First-principles data

An In atom (bonded to 5 O; 3.35 Å from the defect) at interstitial H (charge -1; as H on metal; nearest metals Zn at 1.6 Å, Zn at 1.7 Å, In at 3.3 Å, Zn at 3.4 Å and Zn at 3.4 Å) in a-InGaZnO₄ (low density, 5.24 g/cc) was studied in r2SCAN (remark: such values missed their lab check, which had only other elements; a learned potential made the glass; usually not the lowest form at this charge; the sign means little, as η is near 1), where its quadrupole coupling C_Q of ¹¹⁵In equals 221 MHz and its field-gradient asymmetry η equals 0.95.